DFT results

With r²SCAN+rVV10//rev-vdW-DF2, we obtain for SiH2* dissociation to SiH* + H* at the (211) surface of iridium (remark: the same calculation in rev-vdW-DF2 missed its lab check; the saddle is mainly another motion than the bond's breaking) an activation barrier from the adsorbed reactant of 0.05 eV.
Calculations on ullmannite-type PdSbTe (crystal structure from r2SCAN) with r2SCAN yield a mean Fermi velocity of 5.68 ×10⁵ m/s.
With transition-state theory on r²SCAN+rVV10, we obtain for the reaction Hf(NMe2)4 → C8H23HfN4* + H* (by C-H scission; Hf(NMe2)4 = tetrakis(dimethylamido)hafnium) at a full inhibitor layer of acetic acid (bound by AcOH → C2H3O2* + ½ H2; 6.8 per nm²) on Co(0001) (clean surface) (A = 1.47 nm², P = 10 Pa) (remark: not checked against measurements; a product has no bond to the surface, and might desorb; assumes that the H is carried off; the inhibitors move aside, over an unknown barrier; with estimated vibrations) a log10 of the net rate per site in s⁻¹, ignoring competing reactions (150 °C) of -22.8, a log10 of the net rate per site in s⁻¹, ignoring competing reactions (250 °C) of -19.5 and a log10 of the net rate per site in s⁻¹, ignoring competing reactions (350 °C) of -17.2.
With r²SCAN+rVV10, we obtain for Hf0.5Zr0.5O2 (polar orthorhombic Pca2₁) doped with Dy on 18.8% of the cation sublattice and charge-balanced by vacancies on 4.69% of O sites (stress-free, one Hf13Zr13Dy6O61 SQS, monodomain, 1 = long axis, 3 = polarization direction with fluorite as the nonpolar reference) (remark: not checked against measurements; the polar phase is strongly distorted; a more distorted form of the stress-free polar phase is lower) an elastic constant C44 of 49 GPa, an elastic constant C55 of 66 GPa and an elastic constant C66 of 78 GPa.
Calculations on C on N's site next to interstitial O in β-Si3N4 [P63/m] (charge 0, spin 1/2, on the N site with 3 Si at a mean 1.74 Å, about Cs symmetry, nucleus: C with 1 O at 1.37 Å and 3 Si at 1.85 to 1.89 Å, part of the defect, 1.37 Å from the atom with the most spin) with DD-PBE0 on HSE06 geometries yield an isotropic ¹³C hyperfine coupling a of -20.9 MHz, an axial ¹³C hyperfine coupling b (A∥ = a + 2b) of 13.2 MHz and a net spin on the atom (in its Voronoi cell) of 0.129 electrons.
Calculations on a metal with a share of the trapped electrons at an O vacancy (charge 0) in a-InGaZnO (In:Ga:Zn = 2:1:1) with r2SCAN (remark: such values missed their lab check, which had only other elements; a learned potential made the glass; some sites may ionize in a larger cell; some sites include a lasting rearrangement of the glass) yield a size of the quadrupole coupling C_Q of ¹¹⁵In (mean over the 8 sites where it's bonded to 5 O) of 217 MHz.
Calculations on Ag at the coincidence interface of Cu(111) with O-terminated α-quartz SiO2(0001) (one solute atom per 0.66 nm², matched at 4:1 surface cells, rotated by 0°, SiO2 strained by 2.8% and 2.8%) with r2SCAN (remark: not checked against measurements; an idealized interface, with no sites tried inside the SiO2) yield a segregation energy from a substitutional site in bulk Cu (negative if bound) (most stable site) of -0.31 eV.
Calculations on S-atom loss on electron ionization of gaseous SeS2 (products: SeS⁺ + S + 2 e⁻) with ωB97M-V//ωB97X-D3(BJ) (remark: not checked against measurements; spin-contaminated) yield a thermochemical threshold energy at 0 K of 11.38 eV.
With BEEF-vdW on rev-vdW-DF2 geometries, we obtain for an ordered monolayer of the carboxylic acid C12H24O3 (R-COOH → RCOO* + ½ H2, R = 11-hydroxyundecyl) on adsorbate-free W(110) surface (areal density 4.04 nm⁻², 2-molecule supercell) (remark: this kind of calculation missed its lab check; such changes were mostly too negative) a change in work function on coating of -2.28 eV.
With rev-vdW-DF2, we obtain for the reaction dmap* + NH3* → Hdmap* + NH2* on Cu(111) (Hdmap: 1-dimethylamino-2-propanol, dmap: 1-dimethylamino-2-propoxide) a N-H distance in the transition state (breaking bond) of 1.63 Å, a O-H distance in the transition state (forming bond) of 1.04 Å, a magnitude of the transition state's imaginary frequency (rigid slab) of 109 cm-1, a net Bader charge on the adsorbate in the transition state of -0.48 e and a zero-point correction to the forward barrier of -0.08 eV.
Calculations on a surface O atom (bonded to H and Si, and to Mo of the adsorbate; donating an H bond to O; 0.9 Å below the adsorbate-free surface's top heavy atom) beside reacted Mo(NMe2)4 (turned into C8H25MoN4 (with H from the slab, on O)) on SiO2 (amorphous, 4.1 surface OH per nm²) (θ = 0.69 nm⁻²) with r²SCAN+rVV10 (remark: one small patch, and a learned potential made the glass; the surface is metastable, as it has a lower form; other products may be lower) yield a bond length O-H of 0.98 Å, a bond length O-Si of 1.65 Å, a bond length O-Mo (to the adsorbate) of 2.38 Å and a hydrogen-bond length from H to its acceptor (donated to O) of 1.86 Å.
With one-shot HSE06 on r²SCAN+rVV10 orbitals and geometries, we obtain for a freestanding ZrO2 membrane with (010) faces and 6 cation layers, derived from the antipolar orthorhombic Pbca polymorph (indexed with a = 10.1 Å, b = 5.3 Å, c = 5.1 Å, slab cell relaxed in plane, per-area values normalized to the as-cut area, no adsorbates) (remark: this method missed its lab check; the k-mesh can miss a band edge) an ionisation energy (from the bulk band edge, mean of both faces) of 9.70 eV.
Calculations on the reaction Ta(NMe2)5 → C10H29N5Ta* + H* (by C-H scission; Ta(NMe2)5 = pentakis(dimethylamido)tantalum) at a full inhibitor layer of (dimethylamino)trimethylsilane (bound by SiMe3(NMe2) → SiC5H14N* + ½ H2; 1.9 per nm²), less one molecule per cell, on Ru(0001) (clean surface) (A = 1.57 nm², P = 10 Pa) with transition-state theory on rev-vdW-DF2//r²SCAN+rVV10 (remark: not checked against measurements; assumes that the H is carried off; with estimated vibrations) yield a log10 of the net rate per site in s⁻¹, ignoring competing reactions (150 °C) of -0.4, a log10 of the net rate per site in s⁻¹, ignoring competing reactions (250 °C) of -1.5 and a log10 of the net rate per site in s⁻¹, ignoring competing reactions (350 °C) of -2.2.
Calculations on an In atom (bonded to 5 O and 1 H; to 5 O without the defect; 2.00 Å from the defect) at interstitial H (charge -1; as H on metal; nearest metals In at 1.9 Å, In at 2.0 Å, Zn at 2.5 Å, Ga at 2.7 Å and Zn at 3.1 Å) in amorphous In-Ga-Zn oxide (In:Ga:Zn = 2:2:1) with LAK on r²SCAN geometries (remark: such values missed their lab check, which had only other elements; a learned potential made the glass; usually not the lowest form at this charge; includes a lasting rearrangement of the glass) yield a quadrupole coupling C_Q of ¹¹⁵In of -195 MHz.
Calculations on the reaction Mo(CH2CHCH2)Cp(CO)2(g) + 3 H2(g) → Mo(s) + 4 C2H4(g) + 2 CO(g) with CCSD(T) with measured sublimation enthalpies yield a reaction enthalpy at 298 K of 1.22 eV.
With rev-vdW-DF2//r²SCAN+rVV10, we obtain for the reaction HCl(g) → HCl(surface, split or whole) on hydroxyl-terminated bixbyite In2O3(111) (3.4 bridging OH nm⁻²) with an additional 3.4 HCl nm⁻² adsorbed (1.78 nm^2 surface supercell) (remark: not checked against measurements; a rebuilt layer, which a real surface needn't reach) a mean reaction energy (from zero up to this coverage) of -1.48 eV and a mean reaction energy (from 2.3 per nm² up to this coverage) of -1.16 eV.
Calculations on a surface O atom (bonded to Hf, and to Zr of the adsorbate; accepting an H bond from O; 1.3 Å below the adsorbate-free surface's top heavy atom) beside intact adsorbed ZrCl4 on HfO2 (amorphous, 6.7 surface OH per nm²) (θ = 0.84 nm⁻²) with PBEsol ΔSCF on r²SCAN+rVV10 geometries (remark: its lab check passed, but had no case like this; one small patch, and a learned potential made the glass; a bond of the surface opens) yield a core-level O 1s binding energy (from the vacuum level of the adsorbate-free surface, calibrated to one measured line) of 534.82 eV and a core-level O 1s binding-energy shift (relative to the substrate's own line) of 0.31 eV.
With LAK on r²SCAN geometries, we obtain for an O atom (bonded to 1 In and 2 Ga at 1.86 to 2.17 Å) in a-InGaZnO4 (low density, 5.53 g/cc) (defect-free quenched configuration #2) (remark: such values missed their lab check; a learned potential made the glass) a quadrupole coupling C_Q of ¹⁷O of 3.36 MHz.
With B2GP-PLYP-D3(BJ)//ωB97X-D3(BJ), we obtain for gaseous Ge2H4 (name: digermene) (remark: not checked against measurements) an adiabatic ionization energy of 7.80 eV, a vertical electron affinity of 0.50 eV and an adiabatic electron affinity of 1.44 eV.
With r²SCAN+rVV10, we obtain for wurtzite AlN with a nitrogen vacancy at a 180° domain wall on the (10-10) plane (IDB*-type inversion domain wall (zigzag), defect in the +1 charge state, areal defect density 1/185 Å⁻², flat-wall migration) (remark: not checked against measurements; uncorrected for its images' field, which can attract the wall) a barrier for the wall to step through the defect (easier direction) of 5.304 eV, a barrier for the wall to step through the defect (harder direction) of 5.562 eV, a highest overall climb for the wall to pass the defect (easier direction) of 6.263 eV and a highest overall climb for the wall to pass the defect (harder direction) of 6.274 eV.
With ωB97M-V//ωB97X-D3(BJ), we obtain for gaseous CdF (name: cadmium monofluoride) a Cd 5s share of the orbital emptied by vertical ionization of 75 %, a F 2p share of the orbital emptied by vertical ionization of 12 %, a share of the orbital emptied by vertical ionization that lies outside the free atoms' occupied shells of 11 % and a root-mean-square radius of the orbital emptied by vertical ionization of 1.7 Å.
With B3LYP-D4/C-PCM with no outer waters, we obtain for aqueous [Sn(NH2OH)(H2O)5]²⁺ (distorted pentagonal pyramidal, singlet, ligand bound by 1 O on N, protonated at amine N; ligand, in any protonation state: hydroxylamine) a highest harmonic wavenumber of 3841 cm-1.
With ωB97M-V//ωB97X-D3(BJ), we obtain for the electron-induced loss of a singly charged fluorine cation from gas-phase CF3COOH leaving neutral CF2C(O)OH and 2 free electrons (parent molecule: trifluoroacetic acid) a thermochemical threshold energy at 0 K of 22.44 eV.
With transition-state theory on CCSD(T)//PBE0-D3(BJ), we obtain for the gas-phase reaction S(OtBu)2 → S(OH)(OtBu) + Me2C=CH2 (remark: not checked against measurements) a log10 of the high-pressure rate constant in s⁻¹ (200 °C) of -10.4, a log10 of the high-pressure rate constant in s⁻¹ (300 °C) of -6.1 and a log10 of the high-pressure rate constant in s⁻¹ (400 °C) of -3.1.
Calculations on the (010) 180° domain wall in orthorhombic Pca21 Hf0.5Zr0.5O2 (with the tetragonal pattern reversed and the polar layers shifted by half a cell, cations ordered in planes that alternate along c, at +1% biaxial strain across the polar axis) with PBEsol (remark: not checked against measurements) yield a wall energy of 362 mJ/m², a barrier for the whole wall to move one step (with oxygen staying in its cation tetrahedron) of 264.3 mJ/m² and a change in polarization across the wall (with oxygen staying in its cation tetrahedron) of 101.8 μC/cm².
Calculations on an isolated neutral O–Re atom pair (lowest state found, referenced to the free atoms) with scalar-relativistic r²SCAN (remark: not checked against measurements; lacks spin-orbit coupling, which matters here) yield an interaction energy (1.4 Å apart) of -2.731 eV and an interaction energy (1.5 Å apart) of -4.729 eV.
Calculations on a Si DB with three O nearest neighbours near the Si(001)/SiO2 interface (model #3) (3.6 Å into the amorphous SiO2 from interface 2, total charge 0, reaction: Si• + H2 → Si-H + H) with r²SCAN+rVV10 (remark: one path at one site in one model; the same calculation in HSE06 missed its lab check) yield a forward barrier of 0.47 eV, a reverse barrier of 0.08 eV and a reaction energy (final less initial state) of 0.39 eV.
With r²SCAN+rVV10, we obtain for the reaction Si-C + HF → Si-F + H-C of one molecule with one Si-C bond in Si28B24N54C8H10 model of amorphous SiBCN with 8 at.% hydrogen (single site selected for low ETS, d(Si–C) = 1.82 Å, attacked Si bonded to 3 N + 1 C, leaving C to 1 B + 2 Si at θ = 106°, 133° from this bond) (remark: not checked against measurements; the glass is a bond-switching model; other bonds change too; this glass's gap and easiest reactions may be those of defects; counted from a lower form of the glass) an energy of the molecule beside the bond before it reacts (relative to the free gas and the empty glass) of -0.78 eV.
With RPBE//rev-vdW-DF2, we obtain for the elementary step SiClCH3* → CH3* + SiCl* on Si-terminated IrSi(011) (b < a < c setting) (remark: not checked against measurements) a reaction energy (each species adsorbed separately) of -0.07 eV.
Calculations on SiH2F* → SiHF* + H* on Ni/Si-terminated NiSi(111) with RPBE//rev-vdW-DF2 yield an activation barrier from the adsorbed reactant of 0.50 eV.
With ωB97X-D3(BJ), we obtain for gaseous CF3OCF3⁻ (doublet, in loosely held pieces, anion of: bis(trifluoromethyl) ether) a zero-point energy of 0.768 eV.
Calculations on the aqueous cleavage of the Si-O bond of SiF3-OPO(OH)2 (a cluster model of phosphosilicate glass) by HF with H3O⁺ (microsolvated by 3 additional H2O, c(preassociated etchant) = 1 mol/L, associative path) with r²SCAN-D4/SMD//B3LYP-D4 (remark: this method missed its lab check; the change with temperature is unreliable) yield a log10 of the Eyring rate per bond in s⁻¹ (80 °C, 1 mol/L of preassociated etchant) of 9.3.